Calculated properties

HSEsol run on SrMoO4 in I41/amd finished: calculated E_g = 5.38 eV
r2SCAN run on Na2PbCl6 in P-3m1 finished: frequency of the lowest Γ-point optical mode (negative values denote imaginary frequencies) = -71.81 1/cm
PBEsol run on MgAgCu2 in I4/mmm finished: average volume per atom = 14.2 Å^3/atom
PET-MAD-S 1.6+D3(BJ) (machine-learned potential) run on AgCuGa2Te3S in Cm, +3% (001) biaxial strain finished: total energy per atom referenced to zero strain = 8.566 meV per atom, average in-plane stress (tensile positive) = 1.720 GPa